First-principles data

[HSE06+rVV10 on r²SCAN+rVV10 geometries] one Pb atom on ideal, vacancy-free freestanding monolayer graphene (remark: not checked against measurements): barrier to cross the sheet from its landing position = 13.30 eV
[r²SCAN] In-Ga-Zn oxide (amorphous, 3:2:1 metal atomic ratio), O atom (bonded to 1 In, 1 Ga and 2 Zn; 2.99 Å from the defect) at an O vacancy holding one H (charge -1; as H on metal; the missing O was bonded to 2 In and 2 Ga; nearest metals Ga at 2.0 Å, In at 2.1 Å, In at 2.2 Å, Ga at 2.2 Å and In at 3.5 Å) (remark: such values missed their lab check; a learned potential made the glass; metals trap two of the electrons, and in HSE06 such forms are almost never as stable as charge +1): ¹⁷O quadrupole coupling constant (C_Q) = -3.61 MHz, electric field gradient asymmetry parameter = 0.88
[rev-vdW-DF2//r²SCAN+rVV10] Ru(0001), with a quarter layer of O in hcp hollows (2×2), etch step *Ru + *OH + HBr(g) → *Ru-Br + H2O(g) (HBr turning OH into H2O; once the site has reacted with 1 HBr), 1.01 nm² supercell (remark: not checked against measurements; a barrierless path may exist; a higher saddle may lie on the way; a lower path may exist; the reference surface relaxed to a lower form; the saddle covers only a later part of the step; the saddle may be that of another motion): transition-state energy relative to the initial state of the path = 0.01 eV, transition state energy with respect to the separated reactants = -1.30 eV
[r²SCAN+rVV10] unsupported 8-cation-layer (111) slab cleaved from ferroelectric o-HfO2 (Pca21), polar axis [001], adsorbed species: OH⁻ (positive face) and H⁺ (negative face), 1 each per 45 Å² (remark: not checked against measurements; sensitive to the arrangement of H; the k-mesh can miss a band edge): depth of the bulk conduction band minimum below the vacuum level of the positive polar face = 2.15 eV, depth of the bulk conduction band minimum below the vacuum level of the negative polar face = 1.45 eV
[PBEsol (partly with r²SCAN force constants) + T-matrix and Boltzmann transport] zinc-blende GaSb [F-43m], C on Ga's site, charge +1, no free-carrier scattering, 1e20 defects/cm³ (remark: the same calculation in r2SCAN missed its lab check on dopants that give free carriers; the defect's scattering is probably a little low; the host's gap nearly or wholly closes in this functional; sensitive to a small gap between the defect's levels): lattice thermal conductivity κ_L at 300 K including only the force-constant perturbation of the defect = 21.5 W/(m K)
[r²SCAN+rVV10] a 2-atom W cluster on monolayer WSe2, unreacted with the surface (remark: this method missed its lab check; rests on an intact structure that is metastable against reacting with the surface): energy of the heaped or upright form less the flat-lying form = 0.04 eV
[rev-vdW-DF2//r²SCAN+rVV10] SiF4 adsorbed on CH3-terminated Si(111), with one CH3 on each top Si atom, molecular adsorption, coverage 0.87 nm⁻² (remark: not checked against measurements): adsorption energy E_ads (negative = exothermic) = -0.16 eV
[r²SCAN+rVV10] wurtzite GaN with Mg on 8.33% of the cation sites and Si on 8.33% of the cation sites, (0001) film at 0% biaxial strain, one quasi-random Ga40Mg4Si4N48 cell: mean in-plane Born effective charge of Ga (plane normal to c) = 2.63 e, average cc component of the Born effective charge tensor of Ga = 2.77 e, mean in-plane Born effective charge of Mg (plane normal to c) = 1.85 e, average cc component of the Born effective charge tensor of Mg = 1.98 e, mean in-plane Born effective charge of Si (plane normal to c) = 3.18 e, average cc component of the Born effective charge tensor of Si = 3.19 e
[HSE06 (relaxed in HSE06)] incorporated water (one molecule, as H2O or two hydroxyls) in low-density InGaZnO4 glass (ρ = 5.24 g·cm⁻³), at a site beside a void where it rests at charge 0 as two hydroxyls, with O bonded to Zn at 2.04 Å, In at 2.15 Å, In at 2.61 Å, and O bonded to Zn at 1.90 Å, Zn at 2.00 Å, Fermi level at the conduction band minimum, against water vapour (remark: a learned potential made the glass; not checked against measurements, and a related check on crystals missed; without dispersion; one site in one model): formation energy of the defect in the 0 charge state = -1.24 eV
[PBEsol] AlMo3 [Pm-3n, No. 223], antisite mixing between the sublattices, degree of long-range order η = 0.89, 1 for perfect order, 0 for a random alloy: shortest Al–Al distance = 2.71 Å, smallest separation between any aluminum atom and its nearest molybdenum neighbour = 2.46 Å, shortest Mo–Mo distance = 2.34 Å
[HSE06 on r²SCAN+rVV10 geometries] antipolar orthorhombic (Pbca) HfO2 with Al on 18.8% of the cation sites and compensating vacancies on 4.69% of the O sites, stress-free, one quasi-random Hf26Al6O61 cell (remark: not checked against measurements): computed E_g (counting any defect levels) = 5.71 eV
[r²SCAN+rVV10] alpha-AlF3 (01-12), 5-fold coordinated site, top Al atom (originally bonded to 5 F) carrying 3 NMe2 (the surface has 3 F fewer), 1.92 nm² supercell (remark: a state may be metastable): Bader charge of the Al atom = 2.53 e, net Bader charge of all ligands = -2.35 e, distance the Al atom is displaced outwards = 2.40 Å, smallest bond length linking the aluminum atom to the surface = 1.78 Å, number of unbroken bonds between the Al atom and the surface = 1
[r²SCAN ΔSCF on r²SCAN+rVV10 geometries] bare cubic TaN(100), distorted, surface Ta atom (bonded to H and 5 N; 0.5 Å below the adsorbate-free surface's top heavy atom; one of 3 alike) beside reacted trisilylamine (split into SiH2 (on N and Ta), 3 × H (on Ta) and H4NSi2 (on N and Ta)), coverage 0.65 per nm² (remark: its lab check passed, but had no case like this; the thin slab distorts; the surface is metastable, as it has a lower form; the slab is probably too thin, so it may be 0.4 eV off; other products may be lower): ΔE_B(Ta 4f7/2) relative to the substrate line = -0.36 eV, initial-state component of the Ta 4f7/2 binding energy shift with respect to the substrate line = -0.50 eV, Ta 4f7/2 XPS shift due to final-state effects, measured from the substrate's own peak = 0.14 eV
[HISS] interstitial H near the a-HfO2/a-SiO2 interface, 5.5 Å from interface 2 in a-HfO2, bonded to 1 O for q = +2 and to 3 Hf for q = -1 (remark: one site in one model; a metastable level in HSE06; the glass itself may hold the carrier; the H stays a proton, with its electrons on the stack's own atoms; the same calculation in HSE06 missed its lab check): E(+1/0) − E_V, with E_V of amorphous HfO2 = 5.94 eV
[r²SCAN+rVV10] amorphous Al2O3 with 7.2 OH per nm², dicarbonyl(methylcyclopentadienyl)(nitrosyl)molybdenum adsorbed on a full inhibitor layer of (dimethylamino)trimethylsilane (bound by SiMe3(NMe2) + H* → SiC3H9* + C2H7N; 2.7 per nm²), less one molecule per cell,, 1.11 nm² cell (remark: not checked against measurements; one patch of a glass that a learned potential made; the slab has a lower form): molecular adsorption energy (negative if bound) = -0.86 eV
[scalar-relativistic CCSD(T)] technetium–bismuth neutral-atom pair in isolation, lowest state found, impact parameter b = 0, vs. E_cm (remark: not checked against measurements): turning-point distance for a collision energy of 300 eV = 1.006 Å, turning-point distance for a collision energy of 1000 eV = 0.752 Å, turning-point distance for a collision energy of 3000 eV = 0.551 Å
[a mean-field microkinetic model on r²SCAN+rVV10//rev-vdW-DF2 (worse than guessing on published processes)] thermal ALD of CuAl2 on Al-terminated θ-CuAl2(001) from Cu(P(CH3)3)Cp, then AlH3(N(CH3)3), doses: 10 Pa for 2 s then 100 Pa for 10 s, with 5 s purges (remark: this model missed its lab check; the precursor already loosens a ligand as it lands; the model has no sink for the precursor's carbon, so any that stays limits growth; saturation is unsure, as dense layers rebuild the surface; the cycles deposit an excess of the co-reactant's metal, off the film's composition, with solid Al4C3 favoured; the amount may depend on the film's assumed reach; the co-reactant alone keeps depositing its own metal): net number of Al atoms deposited per unit area per cycle at 300 °C = 1.2e+07 atoms/nm², net number of Cu atoms deposited per unit area per cycle at 300 °C = 19 atoms/nm²
[PBE0-D3(BJ)//ωB97X-D3(BJ)] gaseous PH2(NMe2), name: (dimethylamino)phosphine (remark: not checked against measurements): vertical IP = 8.58 eV, adiabatic ionisation potential (AIP) = 7.66 eV
[HSE06] 4H-SiC, O(i)-B(Si) complex, ground-state configuration in each charge state (remark: not checked against measurements): change in defect formation energy at -1.5% volumetric strain under hydrostatic deformation, charge state -1, Fermi level at the VBM = 66 meV, change in defect formation energy at +1.5% volumetric strain under hydrostatic deformation, charge state -1, Fermi level at the VBM = -66 meV, E_form(ε_biax = -2%) − E_form(ε_biax = 0), (001) plane, q = -1, E_F = E_V = 233 meV, E_form(ε_biax = +2%) − E_form(ε_biax = 0), (001) plane, q = -1, E_F = E_V = -424 meV, change in defect formation energy at -1% strain under uniaxial stress along [100] for charge state -1, most favorable orientation, Fermi level at the VBM = -135 meV, change in defect formation energy at +1% strain under uniaxial stress along [100] for charge state -1, most favorable orientation, Fermi level at the VBM = -165 meV
[HSE06] cubic In2O3, V(O)-C(O) complex, charge +1, spin 1/2, about C1 symmetry, nucleus: O with 4 In at 2.12 to 2.26 Å, 2.92 Å from the atom with the most spin (remark: this charge is never the stable one): ¹⁷O principal hyperfine coupling constant (smallest in magnitude) = -17.5 MHz, intermediate-magnitude principal value of the ¹⁷O hyperfine tensor = -18.6 MHz, ¹⁷O A-tensor eigenvalue of largest magnitude = -44.2 MHz, core-polarization contribution to the ¹⁷O isotropic hyperfine coupling constant = 6.56 MHz
[HSE06-D3(BJ) on r²SCAN+rVV10 geometries] one He atom on free-standing graphene with a single C vacancy (remark: r2SCAN+rVV10 missed its lab check on the few such cases measured; assumes that the spin changes freely; partly strain, at r2SCAN+rVV10's lattice constant): through-plane migration barrier (physisorbed state → TS) = 3.45 eV
[LAK on r²SCAN geometries] amorphous oxide of Ga and Zn in the atomic ratio 1:2, O atom (neighbours Ga at 1.86 Å (which has 4 O), Zn at 1.92 Å (4 O), Zn at 2.15 Å (4 O), Zn at 2.27 Å (4 O); 2.61 Å from the defect) at an O vacancy (charge +1; the missing O was bonded to 4 Zn; nearest metals Zn at 1.7 Å, Zn at 2.1 Å, Zn at 2.1 Å, Zn at 2.6 Å and Zn at 3.2 Å) (remark: not checked against measurements; a learned potential made the glass; this form is never the stable one in HSE06): ¹⁷O isotropic hyperfine coupling constant = -92.0 MHz, smallest-magnitude ¹⁷O A-tensor principal component = -85.0 MHz, intermediate-magnitude principal value of the ¹⁷O hyperfine tensor = -85.0 MHz, ¹⁷O hyperfine tensor eigenvalue of greatest magnitude = -105 MHz
[B2GP-PLYP-D3(BJ)//ωB97X-D3(BJ)] gas-phase dissociation MgCl(OEt) → MgCl + OEt (remark: not checked against measurements; a structure keeps a stray imaginary mode): ΔE_diss(0 K) = 4.02 eV
[r²SCAN] amorphous In-Ga-Zn oxide (In:Ga:Zn = 2:1:3), O atom (of a hydroxyl; neighbours Zn at 2.07 Å (which has 5 O), In at 2.23 Å (6 O), In at 2.30 Å (6 O); H at 0.986 Å; 0.99 Å from the defect) at interstitial H (charge +1; as a hydroxyl; nearest metals In at 2.3 Å, Zn at 2.5 Å, In at 2.6 Å, Zn at 3.0 Å and In at 3.1 Å) (remark: not checked against measurements; a learned potential made the glass; without the cell's charged background, about 0.2 eV higher per unit of positive charge; with the core hole its sign may differ): O 1s binding energy shift in the initial-state approximation, relative to the O mean in the pristine film = 0.40 eV, ΔE_B(O 1s, initial state) with respect to the same site in the defect-free cell = 0.64 eV
[transition-state theory on optB88-vdW//r²SCAN+rVV10] hydroxylated m-ZrO2(-111), bridging OH coverage 4.5 nm⁻², reaction O-H* + Ru(EtCp)2 → O-Ru(EtCp)* + EtCpH (Ru(EtCp)2 = bis(ethylcyclopentadienyl)ruthenium) at a full inhibitor layer of bis(dimethylamino)dimethylsilane (bound by SiMe2(NMe2)2 + H* → SiC4H12N* + C2H7N; 2.3 per nm²), at a gas pressure of 10 Pa, in a 1.33 nm² simulation cell (remark: not checked against measurements; from a constrained structure, not a true saddle; the final products' energy is unknown; the reference layer relaxed to a lower form; with estimated vibrations): log₁₀ of the net reaction rate per surface site (s⁻¹) at 150 °C, side reactions ignored = -74.0, log₁₀ of the net reaction rate per surface site (s⁻¹) at 250 °C, side reactions ignored = -60.2, log₁₀ of the net reaction rate per surface site (s⁻¹) at 350 °C, side reactions ignored = -50.8
[ωB97X-D3(BJ)] gaseous Pt(CO)2(NCMe)⁺, doublet, cation of: (acetonitrile)dicarbonylplatinum: Hirshfeld charge on Pt = 0.39 e, least positive Hirshfeld partial charge among the CO ligands = 0.13 e, highest net charge on an individual carbonyl ligand from Hirshfeld population analysis = 0.16 e, Hirshfeld charge on the acetonitrile ligand = 0.32 e, unpaired spin population on platinum from Hirshfeld analysis = 0.73, Hirshfeld spin population per carbonyl ligand (minimum value) = 0.10
[harmonic transition-state theory on optB88-vdW//rev-vdW-DF2] CH2OH_ads → CHOH_ads + H_ads on aluminum-terminated Al3Ti(110) (remark: the same calculation in rev-vdW-DF2 missed its lab check on barriers): log10(k_f/s⁻¹) at 200 °C = 3.0, log10(k_f/s⁻¹) at 300 °C = 4.7, log10(k_f/s⁻¹) at 400 °C = 5.9, lg(k_rev/s⁻¹) at 300 °C, site-normalised, unit coverages = 9.8
[r²SCAN + Boltzmann transport with a constant mean free path] SrPd2Si2 [I4/mmm], r2SCAN structure (remark: this method missed its lab check; a component's sign depends on the scattering that is assumed; the bands' parts of the mean Hall coefficient nearly cancel, so unequal scattering could change even its sign): weak-field ordinary Hall coefficient at 295 K with the magnetic field along the a axis = 0.263 ×10⁻¹⁰ m³/C, ordinary part of the weak-field Hall coefficient at 295 K for H//c (R_H < 0 if electron-like) = 0.625 ×10⁻¹⁰ m³/C, ordinary ⟨R_H⟩ (295 K, B → 0, orientation average) = 0.383 ×10⁻¹⁰ m³/C
[r²SCAN with half a core hole] In-Ga-Zn oxide (amorphous, 4:2:3 metal atomic ratio), O atom (neighbours Ga at 1.82 Å (which has 4 O), Zn at 1.99 Å (5 O), In at 2.08 Å (6 O); 3.38 Å from the defect) at an O vacancy (charge 0; the missing O was bonded to 1 In and 2 Ga; nearest metals Ga at 1.5 Å, In at 1.7 Å, Ga at 2.9 Å, In at 3.0 Å and Zn at 3.2 Å), broadening = 1 eV, energy calibrated to expt. ZnO peak (remark: such values missed their lab check; a learned potential made the glass): O K-edge absorption onset at a cross section of 0.25 Mb = 531.92 eV, O K-edge XAS intensity-weighted average energy (IWAE, 528–548 eV) = 539.01 eV, O K-edge NEXAFS peak position (1st of 3) = 533.9 eV, O K-edge XAS peak position (peak 2 of 3) = 536.2 eV, O K-edge XAS peak energy E_peak (3rd of 3) = 540.9 eV
[scalar-relativistic r²SCAN] an isolated pair of neutral Se and Rb atoms, lowest electronic state found, spin-unrestricted: 2M_S at R = 0.7 Å = 1, 2M_S at R = 0.8 Å = 1, 2M_S at R = 0.9 Å = 1, 2M_S at R = 1 Å = 1, 2M_S at R = 1.1 Å = 1, 2M_S at R = 1.2 Å = 1
[ωB97M-V//ωB97X-D3(BJ)] unimolecular decomposition IrCl2⁻ → Cl + IrCl⁻ in vacuum (remark: not checked against measurements; a ground state's spin is unsure): ΔE of dissociation at 0 K = 5.20 eV
[ωB97M-V/C-PCM//B3LYP-D4] the aqueous reaction H2O2 + SnH3(SiH3) → H2O + SnH3(OSiH3), undissociated molecules at 1 mol/L in pure water, no explicit solvent (remark: checked against only a few measurements): Δ_rG(25 °C) = -414.0 kJ mol⁻¹